First-principles data

CuGaTeSe (space group Cc) was studied in PBEsol, where its bulk modulus equals 63 GPa.
the zirconium molybdenum platinum silicide Zr<sub>3</sub>MoPt<sub>2</sub>Si<sub>3</sub> (space group Amm2, orthorhombic) was studied in HSE06, where its calculated energy gap equals 0.00 eV.
Within r2SCAN+rVV10+SOC, CdGaAlSe3Te (space group P1) (remark: doubtful: it includes the strain energy of another functional's geometry) is found to have a formation enthalpy of -0.74 eV per atom.
Within LDA, CdSeSn<sub>2</sub>Te<sub>2</sub> (space group C2, monoclinic) (remark: doubtful: it includes the strain energy of another functional's geometry) is found to have a formation enthalpy of -0.28 eV per atom.
Within PBEsol, the Ir-Ni compound Ir<sub>4</sub>Ni (space group R-3m, rhombohedral) (-3% biaxial strain in (0001), no Poisson relaxation) (remark: without LO-TO splitting) is found to have a highest-frequency Γ mode without LO–TO splitting of 292 cm^-1.
ordered Hg<sub>0.5</sub>Mg<sub>0.5</sub>Se (space group Pmc2<sub>1</sub>, orthorhombic) (+1.2% (001) biaxial strain) was studied in PBEsol (remark: without LO-TO splitting), where its highest-frequency Γ mode without LO–TO splitting equals 271 cm^-1.
Within SCAN+rVV10, the calcium iron silicide CaFe<sub>2</sub>Si<sub>2</sub> (space group I4/mmm, tetragonal) is found to have a net magnetization of 0.78 Bohr magnetons per atom.
Within HSE06, the barium magnesium oxide BaMgO<sub>2</sub> (space group P4/nmm, tetragonal) is found to have an atomic volume of 15.0 A^3/atom.
wurtzite cadmium selenide (+3.38% shear, axes [1-100] and [0001]) was studied in PET-MAD-S 1.6 (machine-learned potential), where its strain energy equals 1.341 meV atom⁻¹ and its shear component of the stress tensor equals 0.409 GPa.
the Mo-Pd-Zn compound MoPd<sub>3</sub>Zn<sub>2</sub> (space group P4/mmm, tetragonal) was studied in MACE-MPA-0 (machine-learned potential), where its formation enthalpy equals -0.36 eV per atom.
Mg2TeO5 (space group Cmcm) was studied in PBEsol, where its formation enthalpy equals -1.95 eV per atom.
wurtzite silicon carbide (+1.2% shear, axes [11-20] and [1-100]) was studied in LMBJ, where its calculated lowest direct band-gap energy E<sub>dir</sub> equals 4.874 eV. Experiment gives unstrained SiC (cubic, F-43m) a smallest direct gap of 6.0 eV (300 K).
CaGaSi (space group Pmmm) was studied in PBEsol, where its calculated energy gap equals 0.00 eV. In the lab, CaGaSi (phase not stated) shows a band gap of 0 eV (a metal, no gap).
CdPb<sub>4</sub>STe<sub>4</sub> (space group R3m, rhombohedral) was studied in TASK, where its hole effective mass (harmonic mean over directions) equals 0.247 m0.
anatase-type ZrO2 (space group I41/amd) was studied in HSE06+BSE, where its E<sub>b</sub> (lowest direct exciton) equals 0.514 eV, its optical gap (lowest bright exciton) equals 5.268 eV and its n at 589 nm including e–h interaction equals 2.151. When ZrO2 (phase not stated) is measured, the refractive index is 2.1 (at 633 nm).
CdHg<sub>2</sub>S<sub>5</sub>SeZn<sub>3</sub> (space group Cm, monoclinic) was studied in PET-MAD-S 1.6 (machine-learned potential), where its G<sub>VRH</sub> equals 20.33 GPa, its VRH-averaged elastic modulus E equals 55.04 GPa, its isotropic Poisson ratio (VRH) equals 0.354, its v<sub>L</sub> (polycrystal) equals 3.967 km/s, its transverse sound velocity v<sub>t</sub> of the polycrystalline aggregate equals 1.887 km/s and its Debye temperature from elastic constants equals 222.2 K.
ZrNi4Ga (space group F-43m) was studied in BEEF-vdW, where its density of electronic states g(E) within roughly 0.2 eV on either side of the Fermi level equals 0.861 states/eV per atom.
Ba3MgO (space group Pm-3m) was studied in PBEsol, where its density of electronic states g(E) within roughly 0.2 eV on either side of the Fermi level equals 1.016 states/eV per atom, its G<sub>VRH</sub> equals 12.90 GPa, its VRH-averaged elastic modulus E equals 33.79 GPa, its elastic constant C<sub>11</sub> equals 38.46 GPa, its elastic constant C<sub>12</sub> equals 25.14 GPa and its elastic constant C<sub>44</sub> equals 20.04 GPa.
Ir2ZnSi (space group P4/mmm) was studied in PBEsol, where its formation enthalpy equals -0.48 eV per atom.
Within PBE0-1/3+SOC, the gallium lead oxide GaPbO<sub>3</sub> (space group P-31m, trigonal) (fixed AlPbO<sub>3</sub> cell) is found to have a calculated energy gap of 3.06 eV.
Within r2SCAN+rVV10, ordered ScAl<sub>0.5</sub>Ga<sub>0.5</sub> (space group P4/mmm, tetragonal) (remark: doubtful: it includes the strain energy of another functional's geometry) is found to have a formation enthalpy of -0.56 eV per atom.
Within PBEsol, ordered Sr<sub>0.5</sub>Ca<sub>0.5</sub>Br (space group R-3m, rhombohedral) (+3% strain along the [1-100] axis, no transverse cell relaxation) (remark: without LO-TO splitting) is found to have a highest-frequency Γ mode without LO–TO splitting of 154 cm^-1.
Within PBEsol, Be<sub>3</sub>HgS<sub>3</sub>Se (space group P3m1, trigonal) is found to have an electron effective mass m* of 0.29 m0.
the Y-Hf-Ni compound YHfNi (space group P4/nmm, tetragonal) was studied in PET-OMat-S (machine-learned potential) (remark: without LO-TO splitting), where its highest-frequency Γ mode without LO–TO splitting equals 199 cm^-1.